Calculated properties

O2 on a Ru monolayer on Re(0001) with 3/4 ML of preadsorbed O | BEEF-vdW (VASP, free layers: 2, k points: 12, layers: 4) | O2 dissociation barrier: 0.40 eV | O2 dissociative adsorption energy E_ads: -2.98 eV | work function prior to adsorption of O2: 6.55 eV
B hopping along Si⁰-Si³⁺-O at a Si(110)/SiO2 interface, model A (entry 34: Si-Si 2.42 Å, Si-O-Si 143°) at -1.2% strain | HSE06 (VASP, on a learned potential's structure, mesh: 2) | activation barrier E_a for the diffusion jump: 1.48 eV
N hopping along C(for Si⁴⁺)-O-Si⁴⁺ in amorphous SiO2, model A (across 2: Si-O-Si 123°) | r2SCAN (VASP, on a learned potential's structure, cutoff ev: 700) | E_form vs. the atom in crystalline Si: 1.67 eV
boron dopant replacing silicon at site 1 of atomic plane 3 (coordinated by 4 Si) at the interface between silicon and amorphous Ti0.50Si0.50, sample 26 | DFT-r2SCAN | volume increase due to the dopant: -11.6 Å^3 | energy left over after taking out the dopant atom: 0.0014 eV | absolute residual volume change after dopant removal: 0.36 Å^3
S-doped Cu Σ13(510) boundary (dopant on the loose substitutional site) | r2SCAN (CP2K, on a learned potential's structure, mesh ang: 28, transmission mesh ang: 130) | RA: 0.556 fΩ m²
Mg migration along the O–Sn–O pathway (Sn substituted for Si⁴⁺) at the Si(110)/SiO2 interface (model B, around site 20, Si–O–Si angles of 138° and 142°) | r2SCAN (VASP, relaxed, force limit: 0.01) | E_form vs. the atom in crystalline Si: -6.07 eV
antimony diffusion along the Si²⁺–O–Si⁴⁺ bridge (across site 5, ∠Si–O–Si = 130°) in Si(111)/SiO2 interface model A strained by +0.4% | r2SCAN (CP2K, relaxed, arrangements: 3) | activation barrier E_a for the diffusion jump: 0.52 eV
substitutional S on the Si site (site 1, 3 Ge and 1 Si neighbors) in the film of an amorphous Ti0.50(Si,Ge)0.50 contact on Si0.5Ge0.5 (wide sample 6) | a tunnelling model on HSE06+SOC | log10(ρc [Ω·cm²]): -8.84
Si hopping along O-Si⁴⁺-O at a Si(001)/SiO2 interface, model B (around 1: Si-O-Si 123° and 150°) at -3.0% strain | DFT-HSE06 | E_form vs. the atom in crystalline Si: 4.51 eV | energy change ΔE of the diffusion jump: -0.840 eV | activation barrier E_a for the diffusion jump: 0.46 eV
(20-21) grain boundary of Ru interstitially co-doped with S at site 1 and O at site 3 | LDA (CP2K, on a learned potential's structure, f shell: True) | RA: 0.879 fΩ m²
a (10-14) grain boundary in Ru with O in hole 1 and C for its roomy atom and S for its tight atom | LDA (SIESTA, on a learned potential's structure, single-ζ) | RA: 0.896 fΩ m²
O/Pd(1 ML)/Os/Ru(0001) | PET-MAD (a learned potential) | O adsorption energy at 1/4 ML coverage: -1.83 eV | energy of adsorption of additional oxygen from 1/4 up to 1/2 monolayer coverage: -1.05 eV | differential O chemisorption energy (1/2 → 1 ML): 0.22 eV | perpendicular O–substrate stretch at θ = 1/4 ML: 461 cm⁻¹
F hopping along Si¹⁺-O-Si⁴⁺ at a Si(110)/SiO2 interface, model C (across 10: Si-O-Si 135°) with charge -1 | PET-MAD (a learned potential) | activation barrier E_a for the diffusion jump: 2.85 eV
exchange between COF2 and H3Si–OSiH3 | CCSD(T) at the basis limit | barrier height: 1.425 eV | E(products) − E(reactants): -0.619 eV
Sn for Si in plane 3 (site 1, with 3 Ge and 1 Si as neighbours) at a contact of amorphous Ti0.33(Si,Ge)0.67 on Si0.5Ge0.5, sample 4 | DFT-r2SCAN | volume increase due to the dopant: 7.09 Å^3 | energy left over after taking out the dopant atom: 0.00047 eV | absolute residual volume change after dopant removal: 0.082 Å^3
a Σ13(134) grain boundary in Mo with O in hole 3 and C for its roomy atom and its tight atom taken out | PET-MAD (a learned potential, grain ang: 13) | average segregation energy per defect: -1.39 eV | grain-boundary energy γ_GB: 0.77 J/m^2 | excess volume per unit grain boundary area: 1.15 Å